| formula | space group | system | method | remark | result | experiment |
|---|---|---|---|---|---|---|
| HfZrVN3 | #156 | - | LAK | doubtful | density of states N(E) averaged over approximately EF ± 0.4 eV 0.528 states/eV per atom | - |
| Sr3CuFe2O6 | #123 | neutral Sr vacancy (site 2 of 2), 48-atom supercell | DFT-r2SCAN | - | density of states N(E) averaged over approximately EF ± 0.4 eV 0.185 states/eV per atom; spin polarization around the Fermi energy -27.32 %; maximum site-projected spin moment 3.056 μ_B | - |
| TaWSe4 | #187 | neutral Se vacancy (next to 3 Ta), 24-atom supercell | PBE+D3(BJ) | doubtful | density of states N(E) averaged over approximately EF ± 0.4 eV 0.347 states/eV per atom | - |
| CsCl-type ScAg | - | - | DFT-PBE | - | density of states N(E) averaged over approximately EF ± 0.4 eV 1.014 states/eV per atom | - |
| Fe7Co | #229 | - | DFT-PBE | - | density of states N(E) averaged over approximately EF ± 0.4 eV 0.859 states/eV per atom; spin polarization around the Fermi energy 14.36 %; maximum site-projected spin moment 2.328 μ_B | - |
| TaNbC2 | #166 | neutral antisite Nb on the Ta sublattice, 28-atom supercell | DFT (LDA) | - | density of states N(E) averaged over approximately EF ± 0.4 eV 0.334 states/eV per atom | - |
| Ti2OSSe | #187 | neutral Ti vacancy (3-fold site), 30-atom supercell | rev-vdW-DF2 | - | density of states N(E) averaged over approximately EF ± 0.4 eV 0.482 states/eV per atom | - |
| KBi2 | #227 | Sb-for-Bi substitution, 1 out of 16 | DFT-r2SCAN | doubtful: the k-mesh, or the interpolation on it, may be too coarse | density of states N(E) averaged over approximately EF ± 0.4 eV 0.268 states/eV per atom | - |
| rock-salt hafnium(III) nitride | #225 | neutral Hf vacancy, 32-atom supercell | PBE+rVV10L | - | density of states N(E) averaged over approximately EF ± 0.4 eV 0.292 states/eV per atom | - |
| WReO6 | #123 | Nb-for-Re substitution, 1 out of 4 | revPBE | doubtful | density of states N(E) averaged over approximately EF ± 0.4 eV 0.127 states/eV per atom | - |
| HfZrN2 | #156 | Ti-for-Zr substitution (site 3 of 3), doped with 16.7% titanium | DFT-PBEsol | - | density of states N(E) averaged over approximately EF ± 0.4 eV 0.339 states/eV per atom | - |
| MnZn | #221 | neutral Zn vacancy, 32-atom supercell | DFT-PBEsol | - | density of states N(E) averaged over approximately EF ± 0.4 eV 0.622 states/eV per atom; spin polarization around the Fermi energy -45.77 %; total spin moment per cell 45.82 μ_B; maximum site-projected spin moment 2.884 μ_B | - |
| Hf4CN3 | #65 | - | DFT-r2SCAN | - | density of states N(E) averaged over approximately EF ± 0.4 eV 0.238 states/eV per atom | - |
| CaCuP | P63/mmc | Mg substituting for Cu, 1 in 8 | DFT-r2SCAN | - | density of states N(E) averaged over approximately EF ± 0.4 eV 0.315 states/eV per atom | - |
| Li2Ga | Cmcm | - | DFT (LDA) | - | density of states N(E) averaged over approximately EF ± 0.4 eV 0.252 states/eV per atom | - |
| AlB2-type hafnium diboride | #191 | - | DFT-r2SCAN | - | density of states N(E) averaged over approximately EF ± 0.4 eV 0.086 states/eV per atom; Hill shear modulus 253.2 GPa; E_VRH 574.5 GPa; elastic modulus C11 626.0 GPa; elastic modulus C12 66.93 GPa; elastic modulus C13 128.5 GPa | shear modulus 228 GPa, Young's modulus 500 GPa (298 K) |
| GeGaSbTe4 | - | Al-for-Ge substitution in a sheet, 1 out of 4 | DFT-PBEsol | - | density of states N(E) averaged over approximately EF ± 0.4 eV 0.376 states/eV per atom | - |
| HfTi3N4 | #221 | - | DFT-PBEsol | - | density of states N(E) averaged over approximately EF ± 0.4 eV 0.401 states/eV per atom | - |
| Ga2AsBi | #160 | Sb-for-As substitution, 1 out of 13 | DFT-r2SCAN | - | density of states N(E) averaged over approximately EF ± 0.4 eV 0.079 states/eV per atom | - |
| Sn9Si | #8 | - | DFT-r2SCAN | - | density of states N(E) averaged over approximately EF ± 0.4 eV 0.061 states/eV per atom | - |
| CoNiSi2 | Pmmm | Pt substituting for Co, under -3.6% of biaxial strain in the (100) plane, 1 in 8 | DFT-PBEsol | - | density of states N(E) averaged over approximately EF ± 0.4 eV 0.513 states/eV per atom; spin polarization around the Fermi energy -8.80 %; total spin moment per cell 1.658 μ_B; maximum site-projected spin moment 0.271 μ_B | - |
| Ta3Te5S | - | 2D sheet | DFT-PBE | - | density of states N(E) averaged over approximately EF ± 0.4 eV 0.555 states/eV per atom | - |
| α-nickel sulphide | - | (11-20) surface plane, film thickness 8.5 Å | DFT (LDA) | - | density of states N(E) averaged over approximately EF ± 0.4 eV 0.744 states/eV per atom | - |
| In2GaTe3 | #164 | Sn-for-In substitution, doped with 25% tin | MS2 | - | density of states N(E) averaged over approximately EF ± 0.4 eV 0.389 states/eV per atom | - |
| Hf2VC3 | P2/m | Sc substituting for Hf (site 2 of 3), 25% Sc | DFT (LDA) | - | density of states N(E) averaged over approximately EF ± 0.4 eV 0.300 states/eV per atom | - |
| Sn2Ge3Si7 | #156 | Sb-for-Sn substitution (next to 4 Si), 1 out of 6 | DFT-PBEsol | - | density of states N(E) averaged over approximately EF ± 0.4 eV 0.203 states/eV per atom | - |
| Nb2TiVO8 | #8 | - | rev-vdW-DF2 | - | density of states N(E) averaged over approximately EF ± 0.4 eV 0.415 states/eV per atom; spin polarization around the Fermi energy 49.94 %; maximum site-projected spin moment 1.686 μ_B | - |
| Li3Ga2 | #166 | neutral antisite Ga on the Li sublattice (next to 7 Ga and 7 Li), 35-atom supercell | DFT-r2SCAN | - | density of states N(E) averaged over approximately EF ± 0.4 eV 0.180 states/eV per atom | - |
| Pt2Pd2GeSi3 | #6 | biaxially strained by -1.6% in the ordered crystal's own (001) plane | DFT-PBEsol | - | density of states N(E) averaged over approximately EF ± 0.4 eV 0.285 states/eV per atom | - |
| AlB2-type yttrium diboride | #191 | biaxially strained by -1% in the (0001) plane | TPSS | - | density of states N(E) averaged over approximately EF ± 0.4 eV 0.356 states/eV per atom | - |
| B1 zirconium(III) nitride | - | O-for-N substitution, 1 out of 16 | DFT-r2SCAN | - | density of states N(E) averaged over approximately EF ± 0.4 eV 0.304 states/eV per atom | - |
| Hf2ZrCN2 | #44 | - | DFT-PBEsol | - | density of states N(E) averaged over approximately EF ± 0.4 eV 0.247 states/eV per atom | - |